DFT results

PbHgSSe (P3m1) by rev-vdW-DF2 -> cell volume per atom 32.7 Å^3/atom
ordered In0.75Ga0.25P (Cmmm) by WC -> density of states N(E) averaged over approximately E_F ± 0.2 eV 0.527 states/eV per atom